Simulation summary

## hydroxylated (111) surface of bixbyite-type Y2O3 with a bridging OH coverage of 3.1 nm⁻², surface Y atom (bonded to 5 O, and to O of the adsorbate; 1.5 Å below the adsorbate-free surface's top heavy atom; one of 3 alike) beside the adsorbed product of the step OH* + MeSO3H → O3SMe* + H2O, coverage = 0.52/nm2
r2SCAN+rVV10 results
remark: the product may have lower forms
shortest Y–O bond length: 2.23 Å
max. Y-O bond distance: 2.28 Å
bond length between surface Y and adsorbate O: 2.43 Å